DFT results

| crystal | symmetry | functional | result |
|---|---|---|---|
| ZnBeSe2 | Pna21 | r²SCAN | effective electron mass in the c direction 0.18 m₀; b-axis electron effective mass 0.22 m₀; conduction-band effective mass along a 0.26 m₀ |
| K3PaPu3Se8 | R-3m | r2SCAN+rVV10 | ab-plane effective electron mass 30 m₀ |
| K2Tl2CdCl6 | C2/m | r2SCAN+rVV10 | effective electron mass at 7° to the [101] direction 0.45 m₀; b-axis electron effective mass 0.46 m₀; effective electron mass at 9° to the [10−1] direction 1.3 m₀ |
| C20H40CuN6O8 | P-1 | r2SCAN+rVV10 | me* at 9° from b 11 m₀; effective mass of conduction electrons along a direction inclined 9° to the reciprocal lattice vector a* 34 m₀ |
| Cs4MgCdPb2 | C2/m | r²SCAN | me* (3° from c*) 0.44 m₀; b-axis electron effective mass 0.47 m₀; me* at 3° from a 0.61 m₀ |
| CmPN2 | C2/c | r²SCAN | electron effective mass along a direction 10° from [001] 0.60 m₀; b-axis electron effective mass 0.68 m₀; effective mass of conduction electrons along a direction inclined 10° to the reciprocal lattice vector a* 1.0 m₀ |
| Cs3VO3S | P21/m | r2SCAN+rVV10 | b-axis electron effective mass 3.0 m₀; me* at 19° from a 3.4 m₀; me* (19° from c*) 6.1 m₀ |
| Fe2PdBr6Cl2 | P-3 | r2SCAN+U+rVV10 | ab-plane effective electron mass 2.4 m₀; effective electron mass in the c direction 2.5 m₀ |
| K2EuSiSe5 | P21/c | r2SCAN+rVV10 | effective electron mass at 2° to the [101] direction 0.77 m₀; effective electron mass at 14° to the [10−1] direction 5.1 m₀; b-axis electron effective mass 6.4 m₀ |
| KAcPo2 | R-3m | r2SCAN+rVV10 | ab-plane effective electron mass 0.42 m₀; effective electron mass in the c direction 0.61 m₀ |
| Ca2Mn2O7 | P-1 | r2SCAN+U | effective mass of conduction electrons along a direction inclined 17° to the reciprocal lattice vector a* 5.4 m₀; electron effective mass along a direction 16° from [001] 14 m₀ |
| SrAgBiSe3 | P21/m | r2SCAN+rVV10 | b-axis electron effective mass 0.14 m₀; me* at 3° from a 0.38 m₀; me* (3° from c*) 7.8 m₀ |